Calculated properties

shorted Hf0.5Zr0.5O2-based FeCAP (Pca21 phase, (001) orientation) with CoSi2(001) electrodes terminated by silicon, 8 cation planes thick, ordered alloy, fluorite-type CoSi2 strained to fit the film, abrupt single-domain model, polarization counted from cubic fluorite, with 1 O added for each outermost cation at its top interface, polarized away from the top interface by PBEsol on r2SCAN+rVV10 geometries (remark: the same calculation in HSE06 missed its lab check; the electrode is strained by up to 5.1%) => Schottky barrier for electrons ΦBn (P away from the contact) 1.19 eV, electron barrier Φe at the interface with positive bound polarization charge 1.26 eV, Φp (P pointing away from the interface) 2.82 eV, hole injection barrier at the electrode to which the polarization points 2.76 eV
Ir(111)/Pca2_1-Hf0.5Zr0.5O2(111)/Ir(111) junction in short circuit, 6 cation planes thick, ordered alloy, fcc Ir strained to fit the film, abrupt single-domain model, polarization counted from cubic fluorite, with 1/2 O removed for each outermost cation at its top interface, polarized toward the top interface by HSE06 band edges on the r2SCAN+rVV10 line-up (remark: this method missed its lab check) => Schottky barrier for electrons ΦBn (P away from the contact) 2.49 eV, electron barrier Φe at the interface with positive bound polarization charge 2.39 eV, Φp (P pointing away from the interface) 3.24 eV, hole injection barrier at the electrode to which the polarization points 3.34 eV
wurtzite Ga0.67Sc0.33N(0001) film sandwiched between two Mo(110) electrodes under short-circuit boundary conditions, 8 cation planes thick, ordered alloy with zigzag chains of the rarer cation, bcc Mo strained to fit the film, single domain by RPBE on r2SCAN+rVV10 geometries (remark: the same calculation in HSE06 missed its lab check; the electrode is strained by up to 5.2%; an interface reacted) => Schottky barrier for electrons ΦBn (P away from the contact) 1.18 eV, electron barrier Φe at the interface with positive bound polarization charge 1.28 eV, Φp (P pointing away from the interface) 1.99 eV, hole injection barrier at the electrode to which the polarization points 1.89 eV
short-circuited TiN(111)/wz-AlN(0001)/TiN(111) heterostructure with each electrode terminated by its Ti plane, 8 cation planes thick, rock-salt TiN strained to fit the film, abrupt single-domain model, with 1 N added for each outermost cation at its top interface, polarized toward the top interface by TASK on r2SCAN+rVV10 geometries (remark: the same calculation in HSE06 missed its lab check) => Schottky barrier for electrons ΦBn (P away from the contact) 2.83 eV, electron barrier Φe at the interface with positive bound polarization charge 3.86 eV, Φp (P pointing away from the interface) 3.20 eV, hole injection barrier at the electrode to which the polarization points 2.17 eV
shorted capacitor of polar (Pca21) Hf0.5Zr0.5O2 (001) on Ti-ended TiN(111) and under Pd(111), 8 cation planes thick, ordered alloy, rock-salt TiN and fcc Pd strained to fit the film, abrupt single-domain model, polarization counted from cubic fluorite, polarized away from the top interface by PBEsol with a finer k-mesh on r2SCAN+rVV10 geometries (remark: the same calculation in HSE06 missed its lab check; the top electrode is strained by up to 5.4%; the film became distorted at an interface) => Schottky barrier for electrons ΦBn (P away from the contact) 1.87 eV, electron barrier Φe at the interface with positive bound polarization charge 0.33 eV, Φp (P pointing away from the interface) 2.11 eV, hole injection barrier at the electrode to which the polarization points 3.65 eV
wurtzite Al0.67Sc0.33N(0001) film sandwiched between two Mo(110) electrodes under short-circuit boundary conditions, 8 cation planes thick, ordered alloy with zigzag chains of the rarer cation, bcc Mo strained to fit the film, abrupt single-domain model, with 1/3 N added for each outermost cation at its top interface, polarized toward the top interface by r2SCAN+rVV10 (remark: the same calculation in HSE06 missed its lab check) => Schottky barrier for electrons ΦBn (P away from the contact) 1.05 eV, electron barrier Φe at the interface with positive bound polarization charge 1.58 eV, Φp (P pointing away from the interface) 2.30 eV, hole injection barrier at the electrode to which the polarization points 1.78 eV
shorted capacitor of polar (Pca21) Hf0.5Zr0.5O2 (001) on Ti-ended TiN(111) and under Al(111), 8 cation planes thick, ordered alloy, rock-salt TiN and fcc Al strained to fit the film, abrupt single-domain model, polarization counted from cubic fluorite, polarized away from the top interface by TASK on r2SCAN+rVV10 geometries (remark: the same calculation in HSE06 missed its lab check; the top electrode is strained by up to 6.9%; an electrode reconstructed; the film became distorted at an interface) => Schottky barrier for electrons ΦBn (P away from the contact) 1.54 eV, electron barrier Φe at the interface with positive bound polarization charge 0.51 eV, Φp (P pointing away from the interface) 3.74 eV, hole injection barrier at the electrode to which the polarization points 4.77 eV
(001)-oriented polar orthorhombic Hf0.5Zr0.5O2 (space group Pca2_1) between short-circuited titanium-terminated TiN(111) electrodes, 8 cation planes thick, ordered alloy, rock-salt TiN strained to fit the film, abrupt single-domain model, polarization counted from cubic fluorite, with 1 O added for each outermost cation at its top interface, polarized away from the top interface by spin-polarized r2SCAN+rVV10 on geometries relaxed without spin (remark: the same calculation in HSE06 missed its lab check; the film became distorted at an interface) => electron barrier Φe at the interface with positive bound polarization charge 0.35 eV
a shorted capacitor of polar (Pca21) Hf0.5Zr0.5O2 (001) between Mo(110) electrodes, 8 cation planes thick, ordered alloy, bcc Mo strained to fit the film, abrupt single-domain model, polarization counted from cubic fluorite, with Mo in place of all the outermost cations and 1 O added for each outermost cation at its top interface, polarized toward the top interface by PBEsol with a finer k-mesh on r2SCAN+rVV10 geometries (remark: the same calculation in HSE06 missed its lab check) => Schottky barrier for electrons ΦBn (P away from the contact) 1.40 eV, electron barrier Φe at the interface with positive bound polarization charge 2.01 eV, Φp (P pointing away from the interface) 2.66 eV, hole injection barrier at the electrode to which the polarization points 2.05 eV
short-circuited WN(0001)/Al0.86B0.14N(0001)/WN(0001) capacitor with a wurtzite film and N-terminated electrodes, 8 cation planes thick, ordered alloy with zigzag chains of the rarer cation, NiAs-type WN strained to fit the film, abrupt single-domain model by LDA on r2SCAN+rVV10 geometries (remark: the same calculation in HSE06 missed its lab check; the electrode is strained by up to 5.5%; an electrode reconstructed) => Schottky barrier for electrons ΦBn (P away from the contact) 3.77 eV, electron barrier Φe at the interface with positive bound polarization charge 4.21 eV, Φp (P pointing away from the interface) 0.80 eV, hole injection barrier at the electrode to which the polarization points 0.35 eV
(111)-oriented polar orthorhombic HfO2 (space group Pca2_1) between short-circuited (0001)-oriented ruthenium electrodes, 6 cation planes thick, hcp Ru strained to fit the film, abrupt single-domain model, polarization counted from cubic fluorite, with 1/2 F added for each outermost cation at its top interface, polarized toward the top interface by LDA on r2SCAN+rVV10 geometries (remark: the same calculation in HSE06 missed its lab check) => Schottky barrier for electrons ΦBn (P away from the contact) 1.81 eV, electron barrier Φe at the interface with positive bound polarization charge 1.88 eV, Φp (P pointing away from the interface) 2.53 eV, hole injection barrier at the electrode to which the polarization points 2.47 eV
(001)-oriented polar orthorhombic Hf0.5Zr0.5O2 (space group Pca2_1) between short-circuited (110)-oriented tungsten electrodes, 8 cation planes thick, ordered alloy, bcc W strained to fit the film, abrupt single-domain model, polarization counted from cubic fluorite, with Mg in place of all the outermost cations and 1 O removed for each outermost cation at its top interface, polarized away from the top interface by PBEsol with a finer k-mesh on r2SCAN+rVV10 geometries (remark: the same calculation in HSE06 missed its lab check; the film became distorted at an interface) => Schottky barrier for electrons ΦBn (P away from the contact) 2.37 eV, electron barrier Φe at the interface with positive bound polarization charge 1.66 eV, Φp (P pointing away from the interface) 1.70 eV, hole injection barrier at the electrode to which the polarization points 2.40 eV
a shorted capacitor of polar (Pca21) Hf0.5Zr0.5O2 (001) between O-ended RuO2(100) electrodes, 8 cation planes thick, ordered alloy, rutile RuO2 strained to fit the film, abrupt single-domain model, polarization counted from cubic fluorite, with 1/2 O removed for each outermost cation at its top interface, polarized away from the top interface by PBEsol on r2SCAN+rVV10 geometries (remark: the same calculation in HSE06 missed its lab check; sensitive to spin) => Schottky barrier for electrons ΦBn (P away from the contact) 1.83 eV, electron barrier Φe at the interface with positive bound polarization charge 1.47 eV, Φp (P pointing away from the interface) 2.20 eV, hole injection barrier at the electrode to which the polarization points 2.55 eV
a shorted capacitor of wurtzite Al0.67Sc0.33N (0001) between Ru(0001) electrodes, 8 cation planes thick, ordered alloy with zigzag chains of the rarer cation, hcp Ru strained to fit the film, abrupt single-domain model, with 1 N added for each outermost cation at its top interface, polarized away from the top interface by r2SCAN+rVV10 (remark: the same calculation in HSE06 missed its lab check) => Schottky barrier for electrons ΦBn (P away from the contact) 2.48 eV, electron barrier Φe at the interface with positive bound polarization charge 1.59 eV, Φp (P pointing away from the interface) 0.62 eV, hole injection barrier at the electrode to which the polarization points 1.51 eV
Rh(111)/Pca2_1-Hf0.5Zr0.5O2(111)/Rh(111) junction in short circuit, 6 cation planes thick, ordered alloy, fcc Rh strained to fit the film, abrupt single-domain model, polarization counted from cubic fluorite, with 1/2 H added for each outermost cation at its top interface, polarized away from the top interface by LDA on r2SCAN+rVV10 geometries (remark: the same calculation in HSE06 missed its lab check) => Schottky barrier for electrons ΦBn (P away from the contact) 1.83 eV, electron barrier Φe at the interface with positive bound polarization charge 1.85 eV, Φp (P pointing away from the interface) 2.13 eV, hole injection barrier at the electrode to which the polarization points 2.11 eV
Pt(111)/Pca2_1-Hf0.5Zr0.5O2(111)/Pt(111) junction in short circuit, 6 cation planes thick, ordered alloy, fcc Pt strained to fit the film, abrupt single-domain model, polarization counted from cubic fluorite, with 1/2 H added for each outermost cation at its top interface, polarized away from the top interface by r2SCAN+rVV10 (remark: the same calculation in HSE06 missed its lab check) => Schottky barrier for electrons ΦBn (P away from the contact) 2.08 eV, electron barrier Φe at the interface with positive bound polarization charge 2.33 eV, Φp (P pointing away from the interface) 2.50 eV, hole injection barrier at the electrode to which the polarization points 2.25 eV